Simulation summary

reaction of MoCl$_3$I with HI to form MoCl$_2$I$_2$ and HCl in the gas phase / transition-state theory with Eckart tunneling on CCSD(T)//ωB97X-D3(BJ) (remark: the same calculation in ωB97M-V missed its lab check on rates; part of the path wasn't followed, so the barrier may be higher; its basis overbinds saddles with such heavy atoms, so the barrier is probably too low) / log₁₀ of the rate coefficient in cm³ molecule⁻¹ s⁻¹ at 100 °C in the high-pressure limit -19.6 / log₁₀ of the rate coefficient in cm³ molecule⁻¹ s⁻¹ at 200 °C in the high-pressure limit -18.3 / log₁₀ of the rate coefficient in cm³ molecule⁻¹ s⁻¹ at 300 °C in the high-pressure limit -17.4 / log₁₀ of the rate coefficient in cm³ molecule⁻¹ s⁻¹ at 400 °C in the high-pressure limit -16.8
complex of Hf(N(CH$_3$)$_2$)3(OOH) with HN(CH$_3$)$_2$ formed in the gas-phase protolysis of Hf(N(CH$_3$)$_2$)4 by H$_2$O$_2$, S = 0 / PBE0-D3(BJ)//ωB97X-D3(BJ) (remark: not checked against measurements) / enthalpy change from the free reactants at 298 K -142.1 kJ/mol
bilayer of H-MoSTe (S-Mo-Te from the bottom) in AbA AbA stacking, bottom-up stacking notation, uppercase anions / DFT-LDA (remark: not checked against measurements; rough, as the gap is nearly or fully closed) / total energy relative to the AbA BcB configuration 94.05 meV per unit cell / interlayer spacing d (between the facing atomic planes) 3.819 Å / potential step ΔV (upper minus lower vacuum) 2585.5 mV
In_3 cluster on the hydroxylated ($\bar{1}$11) surface of monoclinic HfO$_2$ with 2.3 nm⁻² terminal OH and 2.3 nm⁻² bridging OH, no chemical reaction with the support / r2SCAN+rVV10 (remark: this method missed its lab check) / energy of the heaped or upright form relative to the flat-lying form 0.34 eV
N_Se-substituted γ-InSe (R3m) at an N fraction of 6.25% on the Se site, 1.1×10²¹ cm⁻³, bulk layered crystal, charge-neutral dopants in a periodic supercell, site adjacent to 3 In (upper half of its layer in z), lattice of the undoped host from r2SCAN+rVV10, local symmetry 3m, spin-orbit omitted / TASK on r2SCAN+rVV10 geometries (remark: not checked against measurements; another form is close in energy, and other methods may prefer it; its carriers are neither clearly free nor bound; the valence band edge is ill-defined) / calculated mean in-gap impurity-band position ⟨E$_{IB}$⟩ − E$_{VBM}$ (minority spin) 0.24 eV / calculated lower edge of the minority-spin impurity band in the gap relative to the VBM 0.09 eV / calculated energy above E$_v$ of the top of the minority-spin impurity band in the band gap 0.37 eV / fractional occupancy of the in-gap impurity band in the minority-spin channel 0.0 % / N-projected weight of the in-gap impurity band (minority spin) 42 % / degree of localisation of the minority-spin in-gap impurity band on the atoms neighbouring N 10 %
a-SiOₓ (x = 1.75, Si$_{40}$O$_{70}$ model), reaction Si-Si + H2 → Si-H + H-Si of one molecule with one Si-Si bond, at one representative 2.35 Å bond, attacked Si coordinated to 3 O and 1 Si, leaving Si coordinated to 3 O and 1 Si at 105°, 112° and 116° to that bond / transition-state theory on r2SCAN+rVV10 (remark: not checked against measurements; the glass is a bond-switching model; other bonds change too; no tunnelling or back reaction) / pre-exponential factor including the ZPE term at 900 °C (log10 of the value in s⁻¹) 9.5
bare Ni(111), surface Ni atom (bonded to 9 Ni, and to S of the adsorbate; 0.1 Å above the adsorbate-free surface's top heavy atom; one of 2 alike) beside reacted EtSH (split into C2H5S (on Ni) and H (on Ni)), coverage 1.20 per nm² / r2SCAN ΔSCF on r2SCAN+rVV10 geometries (remark: its lab check passed, but had no case like this; other products may be lower; about the mean of a spin-split line) / Ni 2p3/2 chemical shift referenced to the substrate's own Ni 2p3/2 line -0.04 eV / initial-state part of BE(Ni 2p3/2) − BE(substrate Ni 2p3/2) -0.27 eV / final-state (screening) contribution to the Ni 2p3/2 binding energy shift from the substrate line 0.23 eV
CuAu-I ordered InGaAs$_2$, tantalum dopant on a gallium site, In and Ga in alternate (001) planes (the real alloy is mostly random), charge +2, atom: Ga with 4 As at 2.46 to 2.56 Å, 4.2 Å from the defect / r2SCAN meta-GGA / ground-state partial charge on gallium from Bader analysis 0.68 e / change in Ga Bader charge relative to the perfect crystal 0.00 e